Calculated properties

At the r2SCAN meta-GGA level, Ba3SrAl8 (R3m, no. 160) shows a states at the Fermi level per eV per atom of its element (Ba 5d) of 0.49, a states at the Fermi level per eV per atom of its element (Sr 4d) of 0.44 and a states at the Fermi level per eV per atom of its element (Al 3p) of 0.39. According to r2SCAN meta-GGA, SrPd7Sb2P2 (C2/m, no. 12) has a states at the Fermi level per eV per atom of its element (Sr 4d) of 0.33, a states at the Fermi level per eV per atom of its element (Pd 4d) of 0.30, a states at the Fermi level per eV per atom of its element (Sb 5s) of 0.080, a states at the Fermi level per eV per atom of its element (Sb 5p) of 0.50 and a states at the Fermi level per eV per atom of its element (P 3p) of 0.52. At the r2SCAN meta-GGA level, Ag15AuIn4 (P4/mmm, no. 123) shows a states at the Fermi level per eV per atom of its element (Ag 4d) of 0.048, a states at the Fermi level per eV per atom of its element (Au 5d) of 0.070, a states at the Fermi level per eV per atom of its element (In 5s) of 0.11 and a states at the Fermi level per eV per atom of its element (In 5p) of 0.56. According to r2SCAN meta-GGA, Ta5W (Cmmm, no. 65) has a states at the Fermi level per eV per atom of its element (Ta 5d) of 0.97 and a states at the Fermi level per eV per atom of its element (W 5d) of 0.61. At the r2SCAN meta-GGA level, Ni2AlP (P21/c, no. 14) shows a states at the Fermi level per eV per atom of its element (Ni 3d) of 0.31, a states at the Fermi level per eV per atom of its element (Al 3p) of 0.13 and a states at the Fermi level per eV per atom of its element (P 3p) of 0.23. According to r2SCAN meta-GGA, ScAu2Zn3 (P6/mmm, no. 191) has a states at the Fermi level per eV per atom of its element (Sc 3d) of 0.87, a states at the Fermi level per eV per atom of its element (Au 5d) of 0.045 and a states at the Fermi level per eV per atom of its element (Zn 3d) of 0.005. According to r2SCAN+rVV10, Ba2CaSn2Sb4 (C2/m, no. 12) has a states at the Fermi level per eV per atom of its element (Ba 5d) of 0.31, a states at the Fermi level per eV per atom of its element (Ca 3d) of 0.15, a states at the Fermi level per eV per atom of its element (Sn 5s) of 0.16, a states at the Fermi level per eV per atom of its element (Sn 5p) of 0.19, a states at the Fermi level per eV per atom of its element (Sb 5s) of 0.025 and a states at the Fermi level per eV per atom of its element (Sb 5p) of 0.24. According to r2SCAN meta-GGA, Zr2Ni9Ge (P4/mmm, no. 123) has a states at the Fermi level per eV per atom of its element (Zr 4d) of 0.087, a states at the Fermi level per eV per atom of its element (Ni 3d) of 0.13, a states at the Fermi level per eV per atom of its element (Ge 4s) of 0.011 and a states at the Fermi level per eV per atom of its element (Ge 4p) of 0.28. At the r2SCAN meta-GGA level, Ti3Ni4Zn2 (P-3m1, no. 164) shows a states at the Fermi level per eV per atom of its element (Ti 3d) of 0.98, a states at the Fermi level per eV per atom of its element (Ni 3d) of 0.59 and a states at the Fermi level per eV per atom of its element (Zn 3d) of 0.011. According to r2SCAN meta-GGA, YSc2ZrN4 (P2/m, no. 10) has a states at the Fermi level per eV per atom of its element (Y 4d) of 0.16, a states at the Fermi level per eV per atom of its element (Sc 3d) of 0.22, a states at the Fermi level per eV per atom of its element (Zr 4d) of 0.35 and a states at the Fermi level per eV per atom of its element (N 2p) of 0.055. According to r2SCAN+rVV10, BaCaAuTe3 (Cmcm) has a states at the Fermi level per eV per atom of its element (Ba 5d) of 0.13, a states at the Fermi level per eV per atom of its element (Ca 3d) of 0.14, a states at the Fermi level per eV per atom of its element (Au 5d) of 0.43, a states at the Fermi level per eV per atom of its element (Te 5s) of 0.006 and a states at the Fermi level per eV per atom of its element (Te 5p) of 0.78. According to r2SCAN meta-GGA, Sr3Mg6Zn5 (Pmmn) has a states at the Fermi level per eV per atom of its element (Sr 4d) of 0.91 and a states at the Fermi level per eV per atom of its element (Zn 3d) of 0.005. According to r2SCAN meta-GGA, TaNbAu4 (Cmmm, no. 65) has a states at the Fermi level per eV per atom of its element (Ta 5d) of 1.01, a states at the Fermi level per eV per atom of its element (Nb 4d) of 1.14 and a states at the Fermi level per eV per atom of its element (Au 5d) of 0.13. According to r2SCAN meta-GGA, La2CoGeN (P21/m) has a states at the Fermi level per eV per atom of its element (La 5d) of 0.34, a states at the Fermi level per eV per atom of its element (La 4f) of 0.063, a states at the Fermi level per eV per atom of its element (Co 3d) of 1.13, a states at the Fermi level per eV per atom of its element (Ge 4s) of 0.011, a states at the Fermi level per eV per atom of its element (Ge 4p) of 0.34 and a states at the Fermi level per eV per atom of its element (N 2p) of 0.17. At the r2SCAN meta-GGA level, Y4RuPt (C2/c, no. 15) shows a states at the Fermi level per eV per atom of its element (Y 4d) of 1.05, a states at the Fermi level per eV per atom of its element (Ru 4d) of 0.30 and a states at the Fermi level per eV per atom of its element (Pt 5d) of 0.16. According to r2SCAN meta-GGA, Ti4SnC2Bi (P-6m2) has a states at the Fermi level per eV per atom of its element (Ti 3d) of 0.92, a states at the Fermi level per eV per atom of its element (Sn 5s) of 0.036, a states at the Fermi level per eV per atom of its element (Sn 5p) of 0.27, a states at the Fermi level per eV per atom of its element (C 2p) of 0.056, a states at the Fermi level per eV per atom of its element (Bi 6s) of 0.038 and a states at the Fermi level per eV per atom of its element (Bi 6p) of 0.34. At the r2SCAN meta-GGA level, ScHfPt4Ge2 (Amm2) shows a states at the Fermi level per eV per atom of its element (Sc 3d) of 0.29, a states at the Fermi level per eV per atom of its element (Hf 5d) of 0.37, a states at the Fermi level per eV per atom of its element (Pt 5d) of 0.17, a states at the Fermi level per eV per atom of its element (Ge 4s) of 0.019 and a states at the Fermi level per eV per atom of its element (Ge 4p) of 0.29. At the r2SCAN meta-GGA level, Ti5AlSb3 (P63/mcm) shows a states at the Fermi level per eV per atom of its element (Ti 3d) of 0.91, a states at the Fermi level per eV per atom of its element (Al 3p) of 0.11, a states at the Fermi level per eV per atom of its element (Sb 5s) of 0.009 and a states at the Fermi level per eV per atom of its element (Sb 5p) of 0.078. At the r2SCAN meta-GGA level, DyRh5Si3 (P63/m) shows a states at the Fermi level per eV per atom of its element (Dy 5d) of 0.38, a states at the Fermi level per eV per atom of its element (Rh 4d) of 0.40 and a states at the Fermi level per eV per atom of its element (Si 3p) of 0.19. According to r2SCAN meta-GGA, Ca2La3Mg3 (Immm) has a states at the Fermi level per eV per atom of its element (Ca 3d) of 0.74, a states at the Fermi level per eV per atom of its element (La 5d) of 1.44 and a states at the Fermi level per eV per atom of its element (La 4f) of 0.12. According to r2SCAN meta-GGA, Hf4Ni15Sn (P4/mmm, no. 123) has a states at the Fermi level per eV per atom of its element (Hf 5d) of 0.046, a states at the Fermi level per eV per atom of its element (Ni 3d) of 0.065, a states at the Fermi level per eV per atom of its element (Sn 5s) of 0.017 and a states at the Fermi level per eV per atom of its element (Sn 5p) of 0.25. According to r2SCAN meta-GGA, Nb12AuAl3 (Pmmm, no. 47) has a states at the Fermi level per eV per atom of its element (Nb 4d) of 1.53, a states at the Fermi level per eV per atom of its element (Au 5d) of 0.36 and a states at the Fermi level per eV per atom of its element (Al 3p) of 0.38. At the r2SCAN meta-GGA level, Ca3Pd4Ge2 (C2/m, no. 12) shows a states at the Fermi level per eV per atom of its element (Ca 3d) of 0.21, a states at the Fermi level per eV per atom of its element (Pd 4d) of 0.22, a states at the Fermi level per eV per atom of its element (Ge 4s) of 0.042 and a states at the Fermi level per eV per atom of its element (Ge 4p) of 0.59. According to r2SCAN meta-GGA, Ni8Ga2Sb (C2/m, no. 12) has a states at the Fermi level per eV per atom of its element (Ni 3d) of 0.90, a states at the Fermi level per eV per atom of its element (Ga 4s) of 0.065, a states at the Fermi level per eV per atom of its element (Ga 4p) of 0.28, a states at the Fermi level per eV per atom of its element (Sb 5s) of 0.086 and a states at the Fermi level per eV per atom of its element (Sb 5p) of 0.29. According to r2SCAN meta-GGA, Co4IrGa5 (P4/mmm, no. 123) has a states at the Fermi level per eV per atom of its element (Co 3d) of 0.44, a states at the Fermi level per eV per atom of its element (Ir 5d) of 0.21, a states at the Fermi level per eV per atom of its element (Ga 4s) of 0.012 and a states at the Fermi level per eV per atom of its element (Ga 4p) of 0.10. According to r2SCAN meta-GGA, ScRuGe2 (Pbam, no. 55) has a states at the Fermi level per eV per atom of its element (Sc 3d) of 0.49, a states at the Fermi level per eV per atom of its element (Ru 4d) of 0.71, a states at the Fermi level per eV per atom of its element (Ge 4s) of 0.025 and a states at the Fermi level per eV per atom of its element (Ge 4p) of 0.21. According to r2SCAN meta-GGA, Ag5Zn2Ga12 (C2/m, no. 12) has a states at the Fermi level per eV per atom of its element (Ag 4d) of 0.053, a states at the Fermi level per eV per atom of its element (Zn 3d) of 0.008, a states at the Fermi level per eV per atom of its element (Ga 4s) of 0.078 and a states at the Fermi level per eV per atom of its element (Ga 4p) of 0.28. According to r2SCAN meta-GGA, BaPd3Rh4O12 (Im-3, no. 204) has a states at the Fermi level per eV per atom of its element (Ba 5d) of 0.051, a states at the Fermi level per eV per atom of its element (Pd 4d) of 0.77, a states at the Fermi level per eV per atom of its element (Rh 4d) of 0.71 and a states at the Fermi level per eV per atom of its element (O 2p) of 0.37. According to r2SCAN meta-GGA, KInGe (P4/nmm, no. 129) has a states at the Fermi level per eV per atom of its element (In 5s) of 0.055, a states at the Fermi level per eV per atom of its element (In 5p) of 0.078, a states at the Fermi level per eV per atom of its element (Ge 4s) of 0.008 and a states at the Fermi level per eV per atom of its element (Ge 4p) of 0.41. According to r2SCAN+rVV10, Y5In2Bi2 (Cmce, no. 64) has a states at the Fermi level per eV per atom of its element (Y 4d) of 0.64, a states at the Fermi level per eV per atom of its element (In 5s) of 0.006, a states at the Fermi level per eV per atom of its element (In 5p) of 0.079, a states at the Fermi level per eV per atom of its element (Bi 6s) of 0.004 and a states at the Fermi level per eV per atom of its element (Bi 6p) of 0.027. At the r2SCAN meta-GGA level, Y2CoNiC (P4/mmm, no. 123) shows a states at the Fermi level per eV per atom of its element (Y 4d) of 0.31, a states at the Fermi level per eV per atom of its element (Co 3d) of 0.41, a states at the Fermi level per eV per atom of its element (Ni 3d) of 0.53 and a states at the Fermi level per eV per atom of its element (C 2p) of 0.069. At the r2SCAN meta-GGA level, Ni2RhPd (I4/mmm, no. 139) shows a states at the Fermi level per eV per atom of its element (Ni 3d) of 1.19, a states at the Fermi level per eV per atom of its element (Rh 4d) of 0.87 and a states at the Fermi level per eV per atom of its element (Pd 4d) of 0.60.